Task: estimate the r2SCAN ΔSCF result for a Zn atom (neighbours O at 1.88, 1.91, 2.02 and 2.41 Å; nearest metal Zn at 2.77 Å; 2.28 Å from the defect) at an O vacancy (charge +2; the missing O was bonded to 2 In and 2 Zn; nearest metals Zn at 2.3 Å, Zn at 2.3 Å, In at 2.7 Å, In at 3.0 Å and Zn at 3.0 Å) in amorphous indium-zinc oxide (1:2 In:Zn) (remark: not checked against measurements; a learned potential made the glass; without the cell's charged background, about 0.2 eV higher per unit of positive charge).
Answer: core-level Zn 2p binding-energy shift (relative to its element's mean in the defect-free film) 0.60 eV

Q: What does r2SCAN ΔSCF give for a Zn atom (neighbours O at 1.86, 1.92, 2.05 and 2.28 Å; nearest metal Ga at 2.73 Å; 1.53 Å from the defect) at an O vacancy (charge +2; the missing O was bonded to 2 Ga and 1 Zn; nearest metals Zn at 1.5 Å, Ga at 2.1 Å, Ga at 2.9 Å, Zn at 3.1 Å and Ga at 3.3 Å) in amorphous Ga-Zn oxide (Ga:Zn = 1:1) (remark: not checked against measurements; a learned potential made the glass; includes a lasting rearrangement of the glass; without the cell's charged background, about 0.2 eV higher per unit of positive charge)?
A: The core-level Zn 2p binding-energy shift (relative to its element's mean in the defect-free film) is 0.56 eV.

Task: estimate the r2SCAN ΔSCF result for a Zn atom (neighbours O at 1.97, 1.98 and 1.99 Å; H at 1.66 Å; nearest metal Zn at 2.80 Å; 1.66 Å from the defect) at interstitial H (charge -1; as H on metal; nearest metals Zn at 1.7 Å, Zn at 1.7 Å, Zn at 2.9 Å, Zn at 3.1 Å and Zn at 3.2 Å) in amorphous indium-zinc oxide (1:5 In:Zn) (remark: not checked against measurements; a learned potential made the glass; usually not the lowest form at this charge; without the cell's charged background, about 0.2 eV higher per unit of positive charge).
Answer: core-level Zn 2p binding-energy shift (relative to its element's mean in the defect-free film) 0.02 eV

Task: estimate the LAK ΔSCF on r2SCAN geometries result for a Zn atom (neighbours O at 1.87, 1.95, 2.17 and 2.27 Å; nearest metal Ga at 3.14 Å; 3.82 Å from the defect) at an O vacancy (charge +2; the missing O was bonded to 3 In and 1 Ga; nearest metals In at 2.0 Å, In at 2.2 Å, Ga at 2.4 Å, In at 2.8 Å and Zn at 3.6 Å) in InGaZnO4 (amorphous, low density, 4.75 g/cm³) (remark: not checked against measurements; a learned potential made the glass; includes a lasting rearrangement of the glass; without the cell's charged background, about 0.2 eV higher per unit of positive charge).
Answer: core-level Zn 2p binding-energy shift (relative to its element's mean in the defect-free film) 0.17 eV

Task: estimate the r2SCAN ΔSCF result for a Zn atom (with a share of the trapped electrons; neighbours O at 1.93, 2.08 and 2.13 Å; nearest metal Zn at 2.46 Å; 1.64 Å from the defect) at an O vacancy with one H 2.7 Å away (charge -1; as H on metal; the missing O was bonded to 1 In and 3 Zn; the metals nearest to the vacant site are Zn at 1.6 Å, Zn at 1.8 Å, In at 2.0 Å, Zn at 2.2 Å and Zn at 3.1 Å) in amorphous In-Ga-Zn oxide (In:Ga:Zn = 5:1:6) (remark: not checked against measurements; a learned potential made the glass; it may ionize in a larger cell; metals trap two of the electrons, and in HSE06 such forms are almost never as stable as charge +1; without the cell's charged background, about 0.2 eV higher per unit of positive charge).
Answer: core-level Zn 2p binding-energy shift (relative to its element's mean in the defect-free film) -0.22 eV

Q: What does LAK ΔSCF on r2SCAN geometries give for the nearest metal to an H on metal at an O vacancy holding one H (charge -1; with two electrons trapped on metals) in amorphous indium-zinc oxide (2:1 In:Zn) (remark: not checked against measurements; a learned potential made the glass; without the cell's charged background, about 0.2 eV higher per unit of positive charge; most sites may ionize in a larger cell; some sites aren't minima in HSE06; some sites include a lasting rearrangement of the glass; most sites are probably less stable than at charge +1)?
A: The core-level Zn 2p binding-energy shift (relative to its element's mean in the defect-free film, lowest of 8 sites where that is Zn) is -0.07 eV and the core-level Zn 2p binding-energy shift (relative to its element's mean in the defect-free film, highest of 8 sites where that is Zn) is 0.36 eV.

Q: What does LAK ΔSCF on r2SCAN geometries give for a Zn atom (neighbours O at 1.94, 2.02 and 2.10 Å; H at 1.63 Å; nearest metal Ga at 2.86 Å; 1.63 Å from the defect) at an O vacancy holding two H (charge +2; as one H on metal and a hydroxyl; the missing O was bonded to 2 Ga and 2 Zn; nearest metals Ga at 1.9 Å, Zn at 1.9 Å, Ga at 2.4 Å, Zn at 2.5 Å and Zn at 3.3 Å) in amorphous gallium-zinc oxide (2:1 Ga:Zn) (remark: not checked against measurements; a learned potential made the glass; without the cell's charged background, about 0.2 eV higher per unit of positive charge)?
A: The core-level Zn 2p binding-energy shift (relative to its element's mean in the defect-free film) is 0.57 eV.

Task: estimate the r2SCAN ΔSCF result for the metal atom (of those within 4 Å) whose 1s level changes most at an O vacancy (charge +2) in a-In–Ga–Zn–O with cation ratio In:Ga:Zn = 1:3:6 (remark: not checked against measurements; a learned potential made the glass; without the cell's charged background, about 0.2 eV higher per unit of positive charge; some sites aren't minima in HSE06; some sites include a lasting rearrangement of the glass).
Answer: core-level Zn 2p binding-energy shift (relative to its element's mean in the defect-free film, mean over 24 sites where that is Zn) 0.65 eV, core-level Zn 2p binding-energy shift (relative to its element's mean in the defect-free film, lowest of 24 sites where that is Zn) -0.58 eV, core-level Zn 2p binding-energy shift (relative to its element's mean in the defect-free film, highest of 24 sites where that is Zn) 1.35 eV, core-level Zn 2p binding-energy shift (relative to its element's mean in the defect-free film, mean over the 17 sites where it's bonded to 3 O) 0.82 eV and core-level Zn 2p binding-energy shift (relative to its element's mean in the defect-free film, mean over the 7 sites where it's bonded to 4 O) 0.25 eV

Task: estimate the r2SCAN ΔSCF result for a Zn atom (with a share of the trapped electrons; neighbours O at 2.00, 2.01 and 2.03 Å; nearest metal Zn at 2.53 Å; 4.54 Å from the defect) at interstitial H (charge -1; as a hydroxyl; nearest metals Zn at 2.4 Å, Ga at 2.6 Å, Zn at 2.6 Å, Ga at 2.6 Å and Zn at 3.0 Å) in amorphous gallium-zinc oxide (1:2 Ga:Zn) (remark: not checked against measurements; a learned potential made the glass; metals trap two of the electrons, and in HSE06 such forms are almost never as stable as charge +1; without the cell's charged background, about 0.2 eV higher per unit of positive charge).
Answer: core-level Zn 2p binding-energy shift (relative to its element's mean in the defect-free film) -0.34 eV